DFT results

At the rVV10 level, Sn2PbGeSe8 (No. 10) shows a cell length a of 7.103 Å, a unit-cell edge length b of 4.013 Å, a lattice parameter c of 10.91 Å, a crystal density of 6.164 g/cc, a mean NN distance of 2.800 Å and an angle between the a and c axes of the conventional cell of 95.63 deg.
According to r²SCAN, Y3SeS2F3 (No. 155) has an average volume per atom of 17.3 Å^3/atom.
At the r²SCAN+rVV10 level, Al2PSb (No. 160) shows a calculated lowest direct bandgap of 0.827 eV.
At the LDA level, NaBrF2 (P63/mmc) shows a calculated E_g of 1.33 eV.
At the r²SCAN level, Ta2Ti3Ge (No. 166) shows a ρλ along the c-axis of 14.31 10⁻¹⁶ Ω m².
According to PBEsol, RbNaIn2Si2 (No. 99) has an enthalpy of formation of 0.04 eV/atom.
At the r²SCAN+D3(BJ)-ATM level, YGaN2 (No. 10) (remark: doubtful: it includes the strain energy of another functional's geometry) shows an enthalpy of formation of -0.98 eV/atom.
According to r²SCAN, Mg2Zn3STe4 (No. 160) has a calculated lowest direct bandgap of 1.762 eV.
According to HSE06, Ga2Al3As5 (Cm) has a calculated lowest direct bandgap of 2.174 eV.
According to r²SCAN, behierite (BTaO4) has a cell length a of 6.229 Å, a lattice parameter c of 5.497 Å, a crystal density of 7.965 g/cc and a mean NN distance of 1.567 Å. In experiments on BTaO4 (I41/amd), a = 6.213, c = 5.486 Å (zircon type) and the density is 7.86 g/cm³ (behierite).
At the r²SCAN level, Sb2SiO5 (No. 36) (remark: doubtful: it relaxed to a cell whose proportions differ from the given one's by over 8%) shows a hole effective mass (harmonic mean over directions) of 2.919 m_0.
At the r²SCAN+rVV10 level, W3S2Se4 (No. 156) (remark: without LO-TO splitting) shows a highest Γ-point phonon frequency of 369 cm⁻¹.